First-principles data

formula, symmetry, system, method, remark, result
cubic Cd3ZnO4, "P-43m, cubic", "copper on the zinc site, 1 out of 4", PBE, -, calculated highest occupied to lowest unoccupied eigenvalue gap 0.000 eV
HfSiC2, P63mc, "neutral Si-on-C antisite (next to 3 Hf and 1 Si), 32-atom cell", LAK, -, calculated highest occupied to lowest unoccupied eigenvalue gap 0.000 eV
SnSi4, C2/m, "P substituting for Si (site 2 of 4), 1 in 24", PBE, doubtful, calculated highest occupied to lowest unoccupied eigenvalue gap 0.000 eV
trigonal SnSi5, "P3m1, trigonal", "neutral tin vacancy, calculated in a cell of 24 atoms", HSEsol, "doubtful: the moment doesn't fit the electron count, so bands are partly filled on this k-mesh", calculated highest occupied to lowest unoccupied eigenvalue gap 0.000 eV; net magnetic moment of the simulation cell (spin only) 1.5 μ_B; largest on-site spin moment 0.170 μ_B
2H-NbLiS2, "P6_3/mmc, hexagonal", "bromine on the sulfur site, 25% Br doping", PBE, -, calculated highest occupied to lowest unoccupied eigenvalue gap 0.000 eV; calculated largest gap near E_F 0.204 eV
monoclinic Nb5TaAsP5, "Cm, monoclinic", "neutral arsenic on the niobium site (site 5 of 5), calculated in a cell of 36 atoms", PBE, -, calculated highest occupied to lowest unoccupied eigenvalue gap 0.000 eV
Ge7Sn, P3m1, under +3% of biaxial strain in the (0001) plane, GFN1-xTB (tight binding), -, calculated highest occupied to lowest unoccupied eigenvalue gap 0.000 eV
ZrSnSe4, P-3m1, "neutral Sn-on-Zr antisite, 24-atom cell", PBE+D3(BJ), -, calculated highest occupied to lowest unoccupied eigenvalue gap 0.000 eV
trigonal Mo4STe7, "P3m1, trigonal", "neutral copper interstitial defect, calculated in a cell of 36 atoms", rev-vdW-DF2, -, calculated highest occupied to lowest unoccupied eigenvalue gap 0.000 eV
gray As, R-3m, "neutral B interstitial, 32-atom cell", r2SCAN+D3(BJ)-ATM, doubtful: it relaxed to a cell whose proportions differ from the given one's by over 8%, calculated highest occupied to lowest unoccupied eigenvalue gap 0.000 eV
SnO2, Pbca, "neutral Sn vacancy, 48-atom cell", HSE06+D3(BJ)-ATM, -, calculated highest occupied to lowest unoccupied eigenvalue gap 0.757 eV; net magnetic moment of the simulation cell (spin only) 4 μ_B; largest on-site spin moment 0.753 μ_B
monoclinic Sc4GaYN6, "P2/m, monoclinic", "neutral nitrogen vacancy (site 2 of 4), calculated in a cell of 24 atoms", LDA, -, calculated highest occupied to lowest unoccupied eigenvalue gap 0.000 eV
SbRhS4, -, "Bi substituting for S (next to 3 Rh) in a sheet, 4.17% Bi", PBEsol, -, calculated highest occupied to lowest unoccupied eigenvalue gap 0.000 eV
chalcopyrite ZnGeAs2, I-42d, "neutral Zn vacancy, 32-atom cell", PBE, -, calculated highest occupied to lowest unoccupied eigenvalue gap 0.000 eV
tetragonal ZnGeP2, "P-4m2, tetragonal", "neutral lithium interstitial defect, calculated in a cell of 32 atoms", PBE, -, calculated highest occupied to lowest unoccupied eigenvalue gap 0.000 eV
monoclinic AlIn4Sb5, "Cm, monoclinic", "germanium on the indium site (site 1 of 4), 1 out of 12", r2SCAN, -, calculated highest occupied to lowest unoccupied eigenvalue gap 0.000 eV